DFT results

Within r2SCAN, Ca2Ni2Ga in C2/c is found to have a free-carrier plasma frequency of 2.48 eV, a r.m.s. Fermi speed of 3.30 ×10⁵ m/s, an interconnect figure of merit ρλ of 31.5 ×10⁻¹⁶ Ω m², a ħω_p,min of 1.76 eV, a maximum Drude plasma frequency of 3.34 eV and a ρλ along the most favorable axis of 19.8 ×10⁻¹⁶ Ω m². Within r2SCAN, Y2AsP in R-3m, #166 is found to have a free-carrier plasma frequency of 1.75 eV, a r.m.s. Fermi speed of 6.02 ×10⁵ m/s, an interconnect figure of merit ρλ of 99.0 ×10⁻¹⁶ Ω m², a ħω_p,min of 1.74 eV, a maximum Drude plasma frequency of 1.75 eV and a ρλ along the most favorable axis of 98.6 ×10⁻¹⁶ Ω m². Within r2SCAN, Zr3ScC4 in P2/c, #13 is found to have a free-carrier plasma frequency of 4.79 eV, a r.m.s. Fermi speed of 6.29 ×10⁵ m/s, an interconnect figure of merit ρλ of 14.0 ×10⁻¹⁶ Ω m², a ħω_p,min of 4.68 eV, a maximum Drude plasma frequency of 4.88 eV and a ρλ along the most favorable axis of 13.8 ×10⁻¹⁶ Ω m². Al3Pd4ScLa2 in P-4m2, #115 was studied in r2SCAN, where its free-carrier plasma frequency equals 3.52 eV, its r.m.s. Fermi speed equals 3.86 ×10⁵ m/s, its interconnect figure of merit ρλ equals 16.1 ×10⁻¹⁶ Ω m², its ħω_p,min equals 2.05 eV, its maximum Drude plasma frequency equals 4.06 eV and its ρλ along the most favorable axis equals 12.1 ×10⁻¹⁶ Ω m². Within r2SCAN, W2B in I4/mcm is found to have a free-carrier plasma frequency of 6.07 eV, a r.m.s. Fermi speed of 5.74 ×10⁵ m/s, an interconnect figure of merit ρλ of 8.52 ×10⁻¹⁶ Ω m², a ħω_p,min of 5.85 eV, a maximum Drude plasma frequency of 6.48 eV and a ρλ along the most favorable axis of 7.59 ×10⁻¹⁶ Ω m². Within r2SCAN, PdNi3TiZrHfAs4 in Pm, #6 is found to have a free-carrier plasma frequency of 0.95 eV, a r.m.s. Fermi speed of 2.05 ×10⁵ m/s, an interconnect figure of merit ρλ of 119 ×10⁻¹⁶ Ω m², a ħω_p,min of 0.58 eV, a maximum Drude plasma frequency of 1.20 eV and a ρλ along the most favorable axis of 74.8 ×10⁻¹⁶ Ω m². Within r2SCAN, YScSe2 in R-3m is found to have a free-carrier plasma frequency of 5.72 eV, a r.m.s. Fermi speed of 7.06 ×10⁵ m/s, an interconnect figure of merit ρλ of 11.1 ×10⁻¹⁶ Ω m², a ħω_p,min of 5.69 eV, a maximum Drude plasma frequency of 5.78 eV and a ρλ along the most favorable axis of 11.0 ×10⁻¹⁶ Ω m². Rh2Ti6N in P21/c, #14 was studied in r2SCAN, where its free-carrier plasma frequency equals 2.66 eV, its r.m.s. Fermi speed equals 2.15 ×10⁵ m/s, its interconnect figure of merit ρλ equals 16.2 ×10⁻¹⁶ Ω m², its ħω_p,min equals 2.48 eV, its maximum Drude plasma frequency equals 2.97 eV and its ρλ along the most favorable axis equals 13.3 ×10⁻¹⁶ Ω m². Within r2SCAN, Ga2Au2ScSr in P-3m1, #164 is found to have a free-carrier plasma frequency of 4.12 eV, a r.m.s. Fermi speed of 5.72 ×10⁵ m/s, an interconnect figure of merit ρλ of 18.5 ×10⁻¹⁶ Ω m², a ħω_p,min of 2.80 eV, a maximum Drude plasma frequency of 4.64 eV and a ρλ along the most favorable axis of 15.8 ×10⁻¹⁶ Ω m². Within r2SCAN, Cu2Sr2SbAs in P-6m2, #187 is found to have a free-carrier plasma frequency of 0.39 eV, a r.m.s. Fermi speed of 2.31 ×10⁵ m/s, an interconnect figure of merit ρλ of 891 ×10⁻¹⁶ Ω m², a ħω_p,min of 0.18 eV, a maximum Drude plasma frequency of 0.46 eV and a ρλ along the most favorable axis of 667 ×10⁻¹⁶ Ω m². Within r2SCAN, V32N3 in P2/m is found to have a free-carrier plasma frequency of 3.58 eV, a r.m.s. Fermi speed of 2.39 ×10⁵ m/s, an interconnect figure of merit ρλ of 9.75 ×10⁻¹⁶ Ω m², a ħω_p,min of 2.27 eV, a maximum Drude plasma frequency of 5.27 eV and a ρλ along the most favorable axis of 4.66 ×10⁻¹⁶ Ω m². SnHf4C2S in P-6m2, #187 was studied in r2SCAN, where its free-carrier plasma frequency equals 3.98 eV, its r.m.s. Fermi speed equals 5.61 ×10⁵ m/s, its interconnect figure of merit ρλ equals 18.1 ×10⁻¹⁶ Ω m², its ħω_p,min equals 2.44 eV, its maximum Drude plasma frequency equals 4.56 eV and its ρλ along the most favorable axis equals 14.3 ×10⁻¹⁶ Ω m². Within r2SCAN, Cu2YbGe2 in I4/mmm, #139 is found to have a free-carrier plasma frequency of 4.79 eV, a r.m.s. Fermi speed of 5.58 ×10⁵ m/s, an interconnect figure of merit ρλ of 12.3 ×10⁻¹⁶ Ω m², a ħω_p,min of 4.44 eV, a maximum Drude plasma frequency of 5.42 eV and a ρλ along the most favorable axis of 9.36 ×10⁻¹⁶ Ω m². Au6Cu2Pd in C2/m, #12 was studied in r2SCAN, where its free-carrier plasma frequency equals 6.99 eV, its r.m.s. Fermi speed equals 9.96 ×10⁵ m/s, its interconnect figure of merit ρλ equals 10.4 ×10⁻¹⁶ Ω m², its ħω_p,min equals 6.55 eV, its maximum Drude plasma frequency equals 7.42 eV and its ρλ along the most favorable axis equals 9.34 ×10⁻¹⁶ Ω m². Within r²SCAN+rVV10, Ti3P2S8 in P-3m1 is found to have a free-carrier plasma frequency of 1.10 eV, a r.m.s. Fermi speed of 2.02 ×10⁵ m/s, an interconnect figure of merit ρλ of 91.0 ×10⁻¹⁶ Ω m², a ħω_p,min of 1.08 eV, a maximum Drude plasma frequency of 1.12 eV and a ρλ along the most favorable axis of 83.0 ×10⁻¹⁶ Ω m². AuSbO3 in C2/m, #12 was studied in r2SCAN, where its free-carrier plasma frequency equals 0.40 eV, its r.m.s. Fermi speed equals 1.82 ×10⁵ m/s, its interconnect figure of merit ρλ equals 656 ×10⁻¹⁶ Ω m², its ħω_p,min equals 0.31 eV, its maximum Drude plasma frequency equals 0.46 eV and its ρλ along the most favorable axis equals 518 ×10⁻¹⁶ Ω m².